Calculated properties

Q: What does r2SCAN+rVV10 give for RbTlCu2I4 (space group I222)?
A: The electric field gradient (EFG) V_zz at copper nuclei is -6.57 ×10²¹ V/m², the asymmetry parameter of the electric field gradient at Cu is 0.07, the Cu NQCC (absolute value) is 35.0 MHz, the maximum copper nuclear quadrupole resonance (NQR) frequency is 17.5 MHz, the electric field gradient (EFG) V_zz at iodine nuclei is 27.3 ×10²¹ V/m² and the asymmetry parameter of the electric field gradient at I is 0.54.